HSE06 hybrid DFT gives Te_Sb^0 (site 1 of 2) in Ba8Sb5Te in No. 82 (28-atom supercell, elemental reference states) (remark: doubtful: it includes the strain energy of another functional's geometry) an E_form of -2.28 eV.

r2SCAN meta-GGA gives Ag_i^0 in BaSr2Ag6 in No. 191 (27-atom supercell, elemental reference states) an E_form of 0.59 eV.

optB88-vdW predicts that V_Ca^0 (next to 2 Al, 6 Ca and 6 Mg) in Ca6Mg5Al in No. 12 (24-atom supercell, elemental reference states) (remark: doubtful: it includes the strain energy of another functional's geometry) has an E_form of 1.39 eV.

rev-vdW-DF2 gives V_Ga^0 (4-fold site) in Ba6Ga5O in No. 167 (24-atom supercell, elemental reference states) an E_form of 1.82 eV.